We ran PBEsol on HSE06 geometries on Mo on Ga's site in beta-Ga2O3 (C2/m) (charge +2, spin 1/2, on the Ga site with 6 O at a mean 2.00 Å, about Cs symmetry, nucleus: Mo with 6 O at 1.90 to 2.09 Å, part of the defect and with the most spin) (remark: not checked against measurements) and found that its quadrupole coupling eQVzz/h of ⁹⁵Mo is -3.70 MHz. We ran DD-PBE0 on HSE06 geometries on Ga on In's site next to Mo on In's site in bixbyite In2O3 (Ia-3) (charge +1, spin 1, on the In site with 6 O at a mean 2.18 Å and the In site with 6 O at a mean 2.19 Å, about C1 symmetry, nucleus: Mo with 6 O at 2.00 to 2.17 Å, part of the defect and with the most spin) (remark: not checked against measurements) and found that its quadrupole coupling eQVzz/h of ⁹⁵Mo is 7.51 MHz.